Compound  Case  Method  Result
4H-SiC  N–C complex (N_i–C_i), 4H polytype, charge +1, Cs symmetry, local vibrational mode: the 3rd highest of 5  DFT-r2SCAN  proportion of the vibrational mode's kinetic energy localised on one carbon atom 1.34 Å from the defect's carbon 0.60; fraction of the mode's kinetic energy localized on the defect's N atom 0.24; fraction of the mode's kinetic energy localized on the defect's C atom 0.07; proportion of the vibrational mode's kinetic energy localised on one carbon atom 1.42 Å from the defect's carbon 0.04; fractional contribution to the mode kinetic energy from a Si atom in the neighbourhood of the defect 0.03; angle between the c axis and the displacement of the defect N atom 77 °
baddeleyite-type HfO2  H–Ba complex (H_i–Ba_Hf), charge -1, C1 symmetry, local vibrational mode: the highest of 2, mainly a stretch of O-H  DFT-r2SCAN  fraction of the mode's kinetic energy localized on the defect's H atom 0.94; normalized kinetic energy distribution (KED) weight in the mode for a neighboring O atom 0.97 Å away from the defect's H 0.06
GaN  H–S complex (H_i–S_N), charge 0, Cs symmetry, local vibrational mode: the 3rd highest of 3  DFT-r2SCAN  fraction of the mode's kinetic energy localized on the defect's H atom 0.93; angle between the c axis and the displacement of the defect H atom 19 °
Si  N–In complex (NSi–InSi), charge 0, C3v symmetry, local vibrational mode: the only one, 2-fold degenerate  DFT-r2SCAN  fraction of the mode's kinetic energy localized on the defect's N atom 0.74; higher of the kinetic energy distribution (KED) fractions for the 2 silicon atoms 1.91 Å from the defect's nitrogen 0.07; mode KE fraction on one Si at 1.91 Å from defect N (lower of 2 values) 0.07; fractional contribution to the mode kinetic energy from a Si neighbour 1.92 Å away from the N of the defect 0.07